Computed values

At the HSE06 hybrid DFT level, a sheet of Pt2SSe2Te (P21) (1 layer) shows a theoretical smallest direct gap of 2.492 eV and a directionally averaged hole effective mass (harmonic mean) of 0.693 mₑ.